Simulation summary

Task: estimate the harmonic transition-state theory on RPBE//rev-vdW-DF2 result for the loss of one F atom from adsorbed IrF6 to the Ir(211) surface, leaving IrF5* and F*, at an oxygen precoverage of 7.3 atoms per nm² (periodic surface cell of 1.09 square nanometres) (remark: the layer rearranges into a higher form than its reference, and a lower one may exist; any barrier to entering the layer is left out; may be too fast, as any rise to the separated fragments isn't counted).
Answer: log10 of the reaction probability per collision from the gas (300 °C, if the layer doesn't block it) -13.3

Q: What does harmonic transition-state theory on RPBE//rev-vdW-DF2 give for RhH(PF3)4* → RhH(PF3)3* + PF3* on NH-precovered Rh(111) (5.7 NH/nm²) (periodic surface cell of 1.57 square nanometres) (remark: any barrier to entering the layer is left out; may be too fast, as any rise to the separated fragments isn't counted)?
A: The log10 of the reaction probability per collision from the gas (300 °C, if the layer doesn't block it) is -26.9.

Task: estimate the harmonic transition-state theory on r2SCAN+rVV10//rev-vdW-DF2 result for the reaction Ru(CH2CHCH2)2(cod)* → Ru(CH2CHCH2)(cod)* + CH2CHCH2* on Ru(0001) precovered with 10.1 H per nm² (1.59 nm² cell, cod: 1,5-cyclooctadiene) (remark: the same calculation in rev-vdW-DF2 missed its lab check on clean surfaces' barriers; the search may have missed a lower arrangement of the layer; any barrier to entering the layer is left out; may be too fast, as any rise to the separated fragments isn't counted).
Answer: log10 of the reaction probability per collision from the gas (300 °C, if the layer doesn't block it) 0.0

Task: estimate the harmonic transition-state theory on r2SCAN+rVV10//rev-vdW-DF2 result for the reaction Co(CO)3(NO)* → Co(CO)3* + NO* on Co/Si-terminated CoSi(100) precovered with 12.8 H per nm² (periodic surface cell of 1.17 square nanometres) (remark: the same calculation in rev-vdW-DF2 missed its lab check on clean surfaces' barriers; the layer rearranges into a higher form than its reference, and a lower one may exist; only an estimate, as no saddle converged; the slab's lower magnetic state isn't used; may be too fast, as any rise to the separated fragments isn't counted; further bonds break past the saddle).
Answer: log10 of the reaction probability per collision from the gas (300 °C, if the layer doesn't block it) -4.9